Simulation summary

Q: What does r2SCAN+rVV10 give for a (0 0 1)-oriented surface of lead cadmium telluride Pb2CdTe3 (Immm) (6.6 Å thick film)?
A: The work function is 4.34 eV.